Calculated properties

single N-for-O substitution in an amorphous InGaZnO₄ model obtained by cooling at 270 K ps⁻¹, at an O site originally bonded to Ga at 1.84 Å, Zn at 1.98 Å, Zn at 2.15 Å, In at 2.20 Å by HISS (remark: a learned potential made the glass; not checked against measurements, and a related check on crystals missed; a single hole may be bound too weakly; one site in one model) -> effective U parameter (correlation energy) 0.55 eV
reaction Ru(CH2CHCHCH)(PhEt)* → Ru(PhEt)* + CH2CHCHCH* on Ru(10-15), PhEt: ethylbenzene by optB88-vdW//rev-vdW-DF2 (remark: this method puts whole depositions too far uphill) -> reaction energy for separately adsorbed reactants and products 0.04 eV
indium gallium oxide (amorphous, 1 In per 1 Ga), O atom (bonded to 1 In and 2 Ga at 1.84 to 2.10 Å), defect-free, quenched sample 4 by HSE06 on r2SCAN geometries (remark: such values missed their lab check; a learned potential made the glass) -> ¹⁷O quadrupolar coupling constant C_Q 5.69 MHz
interstitial hydrogen in amorphous indium gallium zinc oxide (In:Ga:Zn = 3:2:1), mean over samples by r²SCAN (remark: a learned potential made the glass; not checked against measurements; the RPA puts such levels lower in energy) -> E_CBM − ε(+1/-1) for the lowest-energy site at each q (hydride only at q = -1) -1.11 eV
bare W(110) versus hydroxylated monoclinic ZrO₂(1̄11), with 4.5 bridging OH per nm², initial uptake of tetrakis(dimethylamido)hafnium after the inhibitor butanal (100 Pa; a layer with a one-molecule gap in each cell wherever it stays), precursor at 10 Pa by transition-state theory on optB88-vdW//r2SCAN+rVV10 (no better than guessing on published processes) (remark: r2SCAN+rVV10 missed its lab check on sticking probabilities; first steps on ideal surfaces, not a film's selectivity; the limits are for a further step that takes 1 s or no time; this approach missed its lab check on selectivity; uptake on W(110) may be too high; uptake on ZrO2 is rough) -> lower limit of log10 r_uptake(W(110)) − log10 r_uptake(ZrO₂) at 150 °C -5.0, lower limit of log10 r_uptake(W(110)) − log10 r_uptake(ZrO₂) at 250 °C -6.1, lower limit of log10 r_uptake(W(110)) − log10 r_uptake(ZrO₂) at 350 °C -6.8, upper estimate of log10 of the uptake rate on W(110) relative to ZrO₂ at 150 °C -2.7, upper estimate of log10 of the uptake rate on W(110) relative to ZrO₂ at 250 °C -4.3, upper estimate of log10 of the uptake rate on W(110) relative to ZrO₂ at 350 °C -5.3
gaseous GaH3(thf), name: trihydrido(tetrahydrofuran)gallium by ωB97M-V//ωB97X-D3(BJ) -> H 1s character of the orbital vacated on vertical ionization 66 %, Ga 4p character of the orbital vacated on vertical ionization 26 %, RMS radius of the orbital vacated by vertical ionization 1.7 Å
c-C(CH₂CH₃)CH₂CH₂CH₂CHCH/Mo(111) by rev-vdW-DF2 -> net Bader charge of the adsorbate -0.84 e, adsorption-induced work function change at a coverage of one adsorbate per 1.2 nm² -0.76 eV, highest harmonic wavenumber of the adsorbate 3005 cm^-1
tetragonal (P42/nmc) ZrO2 with Ge on 12.5% of the cation sites, with the dopants clustered on neighbouring sites, stress-free, Zr28Ge4O64 cell by r2SCAN+rVV10 -> Ge effective coordination number 4.7, average bond length of Ge 1.845 Å, Zr effective coordination number 6.4, average bond length of Zr 2.141 Å, O effective coordination number 2.9, average bond length of O 2.081 Å